Within MS1, orthorhombic CsPSSe₂ in Immm, No. 71 is found to have an average electron effective mass of 1.18 mₑ.
Within DFT (PBEsol), cubic Ba₂GaTaO₆ in Fm-3m, No. 225 (remark: doubtful) is found to have an average electron effective mass of 1.14 mₑ.
monoclinic RbLiMg₃O₄ in Cm, No. 8 was studied in DFT-LDA, where its average electron effective mass equals 0.36 mₑ.
tetragonal HfIrAgSn in I-4m2, No. 119 was studied in DFT (r2SCAN) (remark: doubtful: the gap is so narrow that the bands may be inverted), where its average electron effective mass equals 1.88 mₑ.
orthorhombic CdY₂O₄ in Cmcm, No. 63 was studied in r2SCAN+D3(BJ), where its average electron effective mass equals 0.41 mₑ.
Within HSEsol+SOC, orthorhombic ordered CsLi₂P₀.₅Sb₀.₅ in Pmm2, No. 25 is found to have an average electron effective mass of 0.27 mₑ.
Within SCAN+rVV10, tetragonal Ba₄H₄At₃Cl in I4mm, No. 107 is found to have an average electron effective mass of 0.52 mₑ.
tetragonal La₃O₄Br in P4/mmm, No. 123 was studied in TASK, where its average electron effective mass equals 2.16 mₑ.
Within DFT (r2SCAN), triclinic ZnTlAlSe₃Te in P1, No. 1 (remark: doubtful) is found to have an average electron effective mass of 0.16 mₑ.
Within DFT (r2SCAN), orthorhombic ordered Cd₀.₈Zn₀.₂Te in Imm2, No. 44 is found to have an average electron effective mass of 0.09 mₑ.
Within DFT (r2SCAN), tetragonal LiSr₂CuO₄ in P4/mmm, No. 123 is found to have an average electron effective mass of 1.31 mₑ.
tetragonal LaLuCu₂O₂Te₂ in P4mm, No. 99 was studied in DFT (r2SCAN), where its average electron effective mass equals 1.30 mₑ.
tetragonal Fr₂NbSeCl₅ in I4mm, No. 107 was studied in DFT (r2SCAN), where its average electron effective mass equals 2.44 mₑ.
Within DFT (PBEsol), cubic MgBe₃Se₄ in P-43m, No. 215 is found to have an average electron effective mass of 0.41 mₑ.
triclinic ordered InAl₀.₅Ga₀.₅Se₃ in P1, No. 1 was studied in DFT (PBEsol), where its average electron effective mass equals 0.13 mₑ.
orthorhombic HfPb₂GeO₈ in Cmmm, No. 65 was studied in TASK, where its average electron effective mass equals 0.25 mₑ.
Within DFT-LDA, monoclinic Mg₂CdC₃N₆ in C2/m, No. 12 is found to have an average electron effective mass of 1.07 mₑ.
Within hybrid DFT (HSE06), trigonal Cd₂SnS₂Te in P3m1, No. 156 is found to have an average electron effective mass of 0.29 mₑ.
Within r2SCAN+D3(BJ), monoclinic Cs₂HfCl₂I₄ in C2/m, No. 12 (remark: doubtful) is found to have an average electron effective mass of 1.54 mₑ.
Within BEEF-vdW, rhombohedral CaPdBi₂O₆ in R3, No. 146 is found to have an average electron effective mass of 1.14 mₑ.
Within HISS, tetragonal ordered Mg₀.₅Zn₀.₅PbAs₂ in I-4, No. 82 is found to have an average electron effective mass of 0.03 mₑ.
Within r2SCAN+D3(BJ), trigonal Ca₂CdI₆ in P-31m, No. 162 (remark: doubtful) is found to have an average electron effective mass of 0.58 mₑ.
monoclinic MgBe₂Se₃ in Cc, No. 9 was studied in DFT (PBEsol), where its average electron effective mass equals 0.38 mₑ.
monoclinic Cu₂CdTiS₂Se₂ in C2, No. 5 was studied in optB88-vdW, where its average electron effective mass equals 0.86 mₑ.
tetragonal Sr₃Lu₂O₅Te in P4/mmm, No. 123 was studied in DFT (PBEsol), where its average electron effective mass equals 0.34 mₑ.
Within MS-B86bl, tetragonal K₂MgGeS₄ in I-42m, No. 121 is found to have an average electron effective mass of 0.90 mₑ.
Within DFT-LDA, orthorhombic ordered LiGe₀.₅Si₀.₅S₂ in Fmm2, No. 42 is found to have an average electron effective mass of 0.34 mₑ.
Within r2SCAN+rVV10, SnGeSi4 in P3m1 (remark: doubtful: the gap is so narrow that the bands may be inverted) is found to have an average electron effective mass of 0.27 mₑ.
chalcopyrite ZnSiSb₂ was studied in DFT (r2SCAN), where its average electron effective mass equals 0.16 mₑ.
Within HISS, rhombohedral NaRhTe₂ in R-3m, No. 166 is found to have an average electron effective mass of 0.37 mₑ.
Within DFT (r2SCAN), Ga2SSe2 in Cm is found to have an average electron effective mass of 0.20 mₑ.
orthorhombic BaYAgS₃ in Cmcm, No. 63 was studied in DFT (r2SCAN), where its average electron effective mass equals 0.70 mₑ.